First-principles data

Formula & Symmetry & System & Functional & Remark & Maximum zone-center phonon frequency (no LO-TO splitting) [cm^-1] \\
\hline
Hg2Ge2Bi3As & C2 & - & DFT-PBEsol & without LO-TO splitting & 221 \\
HfRu2B2 & I4/mmm & - & HISS+SOC & doubtful: this method may have relaxed the cell to another structure than the given one; without LO-TO splitting & 582 \\
Nb2O2IBr3 & P1 & [010] axis strained uniaxially by +3% & CHGNet 0.3.0+D3(BJ) (machine-learned potential) & doubtful: it relaxed to a cell whose proportions differ from the given one's by over 8%; without LO-TO splitting & 444 \\
Ge5Si3 & Cm & biaxial ε∥ = +1%, (010) plane & GFN1-xTB (tight binding) & without LO-TO splitting & 323 \\